According to DFT-HSE06, Co_In in cubic In2O3 (charge -1, spin 3/2, on the In site with 6 O at a mean 2.19 Å, about C2 symmetry, nucleus: In with 6 O at 2.16 to 2.21 Å, 3.78 Å from the atom with the most spin, mean of 2 alike) (remark: rough, as it's sensitive to the k-mesh; the isotropic part lacks core polarization) has an isotropic ¹¹⁵In hyperfine coupling a of 8.12 MHz and an axial ¹¹⁵In hyperfine coupling b (A∥ = a + 2b) of 0.55 MHz.